{"compound": "orthorhombic Ti3Fe2NiGe3", "space_group": "Amm2", "method": "DFT (r2SCAN)", "mean atomic volume [Å³ per atom]": 14.0}
{"compound": "orthorhombic Rb2PtS2", "space_group": "Immm", "method": "hybrid DFT (HSE06)", "calculated minimum direct energy gap [eV]": 3.03}
{"compound": "orthorhombic RbK2GaBi2", "space_group": "Ibam", "method": "r²SCAN+rVV10", "mean atomic volume [Å³ per atom]": 40.9}
{"compound": "tetragonal KIr2As2", "space_group": "I4/mmm", "method": "DFT (r2SCAN)", "mean atomic volume [Å³ per atom]": 21.7}
{"compound": "rhombohedral OsBe3B2", "space_group": "R3m", "method": "DFT (r2SCAN)", "total magnetic moment per atom [Bohr magnetons per atom]": 0.00}
{"compound": "Ca3La3Sb4", "space_group": "I4mm", "method": "DFT (r2SCAN)", "ΔH_f [eV per atom]": -1.24}
{"compound": "LuMoCS", "space_group": "P63mc", "method": "DFT (PBE)", "calculated E_g [eV]": 0.00}
{"compound": "TaNbOs", "space_group": "Cmmm", "method": "DFT (r2SCAN)", "mean atomic volume [Å³ per atom]": 16.5}
{"compound": "monoclinic LiBaVO4", "space_group": "Cc", "method": "G₀W₀@r²SCAN (with r²SCAN's spin-orbit coupling added)", "calculated energy difference between the lowest direct and fundamental quasiparticle gaps (G₀W₀ including spin–orbit coupling) [eV]": 0.05}
{"compound": "KCuNiF6", "space_group": "R-3m", "method": "r²SCAN+U", "largest atomic magnetic moment [Bohr magnetons]": 1.58}
{"compound": "orthorhombic CsLi2Br3", "space_group": "Cmc2_1", "method": "r²SCAN+rVV10", "total magnetic moment per atom [Bohr magnetons per atom]": 0.00}
{"compound": "hexagonal Zr2TiO3", "space_group": "P-62m", "method": "DFT (r2SCAN)", "total magnetic moment per atom [Bohr magnetons per atom]": 0.00}